crystal  case  method  remark  result
Si(100)-(2×1):H with one H bonded to each Si of every dimer  band of the symmetric C-H stretch of CH3 bonded to Si (3 modes per cell) at the reacting site after the step Si-H* + SiMe3(NMe2) → Si-SiMe3* + HNMe2, cell area 1.2 nm²  PBEsol  the product may have lower forms  harmonic vibrational frequency (intensity-weighted average) 2943 1/cm
Ca/Sn co-substituted wurtzite GaN with cation-site fractions of 8.33% Ca and 8.33% Sn  zero pressure, one Ga40Ca4Sn4N48 SQS  LDA  not checked against measurements  v_L along c at constant D 7.42 km s⁻¹
Si2H6_ads + F_ads → SiH3SiH2_ads + HF_ads on the Si termination of hexagonal MoSi2(10-11)  -  RPBE//rev-vdW-DF2  not checked against measurements; a bond is so stretched that an adsorbate may be little more than its pieces  energy of reaction with all species adsorbed separately 0.57 eV
amorphous SiO2 with 4.1 OH per nm²  O atom (in a molecule with no bond to the surface; bonded to C; accepting 2 H bonds from O) of intact adsorbed HCOOH, coverage 0.69 per nm²  PBEsol ΔSCF on r²SCAN+rVV10 geometries  its lab check passed, but had no case like this; one small patch, and a learned potential made the glass; the surface is metastable, as it has a lower form  binding energy E_b of the oxygen 1s level with respect to the vacuum level of the surface without adsorbates (calibrated to one measured line) 538.83 eV; O 1s relative binding energy (substrate line set to zero) 0.67 eV